Q: What does RPBE//rev-vdW-DF2 give for the CH₃O-covered N-terminated ε-TaN(101̄1) surface (1.12 nm² surface supercell) (remark: not checked against measurements)?
A: The Ē_f per adsorbate (θ = 0.9 nm⁻², zero of energy: CH₄(g), H₂O(g), H₂(g)) is -0.30 eV, the Ē_f per adsorbate (θ = 1.8 nm⁻², zero of energy: CH₄(g), H₂O(g), H₂(g)) is -0.40 eV, the Ē_f per adsorbate (θ = 3.6 nm⁻², zero of energy: CH₄(g), H₂O(g), H₂(g)) is -0.38 eV, the Ē_f per adsorbate (θ = 5.4 nm⁻², zero of energy: CH₄(g), H₂O(g), H₂(g)) is -0.19 eV, the Ē_f per adsorbate (θ = 6.3 nm⁻², zero of energy: CH₄(g), H₂O(g), H₂(g)) is -0.05 eV and the Ē_f per adsorbate (θ = 7.1 nm⁻², zero of energy: CH₄(g), H₂O(g), H₂(g)) is 0.06 eV.

Task: estimate the r²SCAN+rVV10//rev-vdW-DF2 result for an adlayer of dmpd on Ru(10-15) (1.69 nm² cell, dmpd: 2,4-dimethylpentadienyl) (remark: not checked against measurements).
Answer: adsorbate formation energy averaged over the layer, 0.6 nm⁻², with chemical potentials set by CH₄(g) and H₂(g) 3.54 eV, adsorbate formation energy averaged over the layer, 1.2 nm⁻², with chemical potentials set by CH₄(g) and H₂(g) 3.73 eV, adsorbate formation energy averaged over the layer, 1.8 nm⁻², with chemical potentials set by CH₄(g) and H₂(g) 4.18 eV and adsorbate formation energy averaged over the layer, 2.4 nm⁻², with chemical potentials set by CH₄(g) and H₂(g) 4.69 eV

Task: estimate the rev-vdW-DF2 result for an adlayer of EtCp on Co/Si-terminated CoSi₂(110) (1.62 nm² surface supercell) (remark: not checked against measurements).
Answer: adsorbate formation energy averaged over the layer, 0.6 nm⁻², with chemical potentials set by CH₄(g) and H₂(g) 6.10 eV, adsorbate formation energy averaged over the layer, 1.2 nm⁻², with chemical potentials set by CH₄(g) and H₂(g) 6.10 eV, adsorbate formation energy averaged over the layer, 1.9 nm⁻², with chemical potentials set by CH₄(g) and H₂(g) 6.23 eV, adsorbate formation energy averaged over the layer, 2.5 nm⁻², with chemical potentials set by CH₄(g) and H₂(g) 6.28 eV, adsorbate formation energy averaged over the layer, 3.1 nm⁻², with chemical potentials set by CH₄(g) and H₂(g) 6.38 eV and adsorbate formation energy averaged over the layer, 4.9 nm⁻², with chemical potentials set by CH₄(g) and H₂(g) 6.88 eV

Task: estimate the rev-vdW-DF2 result for atomic H adlayer on Si-terminated NiSi₂(111) (1.15 nm² surface supercell) (remark: not checked against measurements).
Answer: ΔE_f per adsorbate at 0.9 nm^-2 vs. H₂(g), mean -0.28 eV, ΔE_f per adsorbate at 2.6 nm^-2 vs. H₂(g), mean -0.27 eV, ΔE_f per adsorbate at 5.2 nm^-2 vs. H₂(g), mean -0.26 eV, ΔE_f per adsorbate at 7.8 nm^-2 vs. H₂(g), mean -0.25 eV, ΔE_f per adsorbate at 10.4 nm^-2 vs. H₂(g), mean -0.16 eV and ΔE_f per adsorbate at 13.0 nm^-2 vs. H₂(g), mean -0.10 eV

Task: estimate the r²SCAN+rVV10//rev-vdW-DF2 result for Mo/N-terminated β-Mo₂N(001) with an adsorbed layer of CH₃O (1.08 nm² surface supercell) (remark: not checked against measurements).
Answer: Ē_f per adsorbate (θ = 9.3 nm⁻², zero of energy: CH₄(g), H₂O(g), H₂(g)) 0.05 eV and Ē_f per adsorbate (θ = 11.1 nm⁻², zero of energy: CH₄(g), H₂O(g), H₂(g)) 0.31 eV

Q: What does optB88-vdW//rev-vdW-DF2 give for an adlayer of Me-amd on Co/Si-terminated CoSi(100) (1.56 nm² cell, Me-amd: N,N'-dimethylacetamidinate) (remark: not checked against measurements)?
A: The Ē_f per adsorbate (θ = 0.6 nm⁻², zero of energy: CH₄(g), NH₃(g), H₂(g)) is 2.26 eV, the Ē_f per adsorbate (θ = 1.3 nm⁻², zero of energy: CH₄(g), NH₃(g), H₂(g)) is 2.26 eV, the Ē_f per adsorbate (θ = 1.9 nm⁻², zero of energy: CH₄(g), NH₃(g), H₂(g)) is 2.28 eV, the Ē_f per adsorbate (θ = 2.6 nm⁻², zero of energy: CH₄(g), NH₃(g), H₂(g)) is 2.27 eV, the Ē_f per adsorbate (θ = 3.2 nm⁻², zero of energy: CH₄(g), NH₃(g), H₂(g)) is 2.55 eV and the Ē_f per adsorbate (θ = 3.8 nm⁻², zero of energy: CH₄(g), NH₃(g), H₂(g)) is 2.69 eV.

Q: What does RPBE//rev-vdW-DF2 give for an adlayer of atomic Cl on Al/Ni-terminated NiAl(110) (0.94 nm² cell) (remark: not checked against measurements)?
A: The ΔE_f per adsorbate at 1.1 nm^-2 vs. Cl₂(g), mean is -1.48 eV, the ΔE_f per adsorbate at 6.4 nm^-2 vs. Cl₂(g), mean is -1.57 eV, the ΔE_f per adsorbate at 8.5 nm^-2 vs. Cl₂(g), mean is -1.56 eV, the ΔE_f per adsorbate at 9.6 nm^-2 vs. Cl₂(g), mean is -1.43 eV, the ΔE_f per adsorbate at 10.7 nm^-2 vs. Cl₂(g), mean is -1.24 eV and the ΔE_f per adsorbate at 12.8 nm^-2 vs. Cl₂(g), mean is -0.82 eV.

Task: estimate the RPBE//rev-vdW-DF2 result for an adlayer of NH2 on Si-terminated tetragonal MoSi2(112) (1.24 nm² cell) (remark: not checked against measurements; the surface itself rearranges; at best metastable in rev-vdW-DF2).
Answer: adsorbate formation energy averaged over the layer, 16.9 nm⁻², with chemical potentials set by NH₃(g) and H₂(g) 0.51 eV and adsorbate formation energy averaged over the layer, 17.7 nm⁻², with chemical potentials set by NH₃(g) and H₂(g) 0.63 eV

Q: What does rev-vdW-DF2 give for an adlayer of Me-amd on Co(0001) (0.85 nm² cell, Me-amd: N,N'-dimethylacetamidinate) (remark: not checked against measurements; a forced packing, past saturation)?
A: The Ē_f per adsorbate (θ = 4.7 nm⁻², zero of energy: CH₄(g), NH₃(g), H₂(g)) is 4.37 eV.

Task: estimate the rev-vdW-DF2 result for an adlayer of acac on Mo(110) (1.75 nm² cell, acac: acetylacetonate) (remark: not checked against measurements; a forced packing, past saturation).
Answer: Ē_f per adsorbate (θ = 3.4 nm⁻², zero of energy: CH₄(g), H₂O(g), H₂(g)) 2.92 eV, Ē_f per adsorbate (θ = 4.0 nm⁻², zero of energy: CH₄(g), H₂O(g), H₂(g)) 3.45 eV and Ē_f per adsorbate (θ = 4.6 nm⁻², zero of energy: CH₄(g), H₂O(g), H₂(g)) 3.96 eV

Task: estimate the rev-vdW-DF2 result for the NH₂ adlayer on the Si/Ti-terminated C54-TiSi₂(131) surface (a < b < c) (1.11 nm² surface supercell) (remark: not checked against measurements).
Answer: adsorbate formation energy averaged over the layer, 0.9 nm⁻², with chemical potentials set by NH₃(g) and H₂(g) -1.11 eV, adsorbate formation energy averaged over the layer, 3.6 nm⁻², with chemical potentials set by NH₃(g) and H₂(g) -0.99 eV, adsorbate formation energy averaged over the layer, 5.4 nm⁻², with chemical potentials set by NH₃(g) and H₂(g) -0.91 eV, adsorbate formation energy averaged over the layer, 7.2 nm⁻², with chemical potentials set by NH₃(g) and H₂(g) -0.79 eV, adsorbate formation energy averaged over the layer, 9.0 nm⁻², with chemical potentials set by NH₃(g) and H₂(g) -0.72 eV and adsorbate formation energy averaged over the layer, 10.9 nm⁻², with chemical potentials set by NH₃(g) and H₂(g) -0.59 eV

Task: estimate the rev-vdW-DF2 result for an adlayer of Cp on Cu(111) (0.9 nm² cell) (remark: not checked against measurements).
Answer: adsorbate formation energy averaged over the layer, 1.1 nm⁻², with chemical potentials set by CH₄(g) and H₂(g) 5.21 eV, adsorbate formation energy averaged over the layer, 2.2 nm⁻², with chemical potentials set by CH₄(g) and H₂(g) 5.33 eV, adsorbate formation energy averaged over the layer, 3.3 nm⁻², with chemical potentials set by CH₄(g) and H₂(g) 5.44 eV and adsorbate formation energy averaged over the layer, 4.4 nm⁻², with chemical potentials set by CH₄(g) and H₂(g) 5.91 eV

Q: What does RPBE//rev-vdW-DF2 give for atomic P adlayer on Ir(111) (1.03 nm² surface supercell)?
A: The adsorbate formation energy averaged over the layer, 13.6 nm⁻², with chemical potentials set by PH₃(g) and H₂(g) is -0.72 eV, the adsorbate formation energy averaged over the layer, 15.5 nm⁻², with chemical potentials set by PH₃(g) and H₂(g) is -0.51 eV and the adsorbate formation energy averaged over the layer, 17.4 nm⁻², with chemical potentials set by PH₃(g) and H₂(g) is -0.32 eV.

Task: estimate the optB88-vdW//rev-vdW-DF2 result for an adlayer of NH2 on Si-terminated tetragonal WSi2(112) (1.24 nm² cell) (remark: not checked against measurements; the surface itself rearranges).
Answer: adsorbate formation energy averaged over the layer, 4.8 nm⁻², with chemical potentials set by NH₃(g) and H₂(g) -0.99 eV, adsorbate formation energy averaged over the layer, 6.4 nm⁻², with chemical potentials set by NH₃(g) and H₂(g) -0.95 eV, adsorbate formation energy averaged over the layer, 7.2 nm⁻², with chemical potentials set by NH₃(g) and H₂(g) -0.90 eV, adsorbate formation energy averaged over the layer, 9.6 nm⁻², with chemical potentials set by NH₃(g) and H₂(g) -0.79 eV, adsorbate formation energy averaged over the layer, 11.3 nm⁻², with chemical potentials set by NH₃(g) and H₂(g) -0.71 eV and adsorbate formation energy averaged over the layer, 12.9 nm⁻², with chemical potentials set by NH₃(g) and H₂(g) -0.61 eV

Q: What does rev-vdW-DF2 give for atomic B adlayer on Pt(111) (1.29 nm² surface supercell) (remark: the surface itself rearranges; lies above a mixture of thinner and denser layers in rev-vdW-DF2; may be far too high, as forms that rebuild the surface were set aside)?
A: The adsorbate formation energy averaged over the layer, 11.7 nm⁻², with chemical potentials set by BH₃(g) and H₂(g) is -1.43 eV and the adsorbate formation energy averaged over the layer, 16.3 nm⁻², with chemical potentials set by BH₃(g) and H₂(g) is -1.25 eV.

Task: estimate the RPBE//rev-vdW-DF2 result for CH adlayer on the Ni/Si-terminated NiSi(111) surface (1.16 nm² surface supercell) (remark: not checked against measurements; the surface itself rearranges; lies above a mixture of thinner and denser layers in rev-vdW-DF2).
Answer: adsorbate formation energy averaged over the layer, 8.6 nm⁻², with chemical potentials set by CH₄(g) and H₂(g) 1.70 eV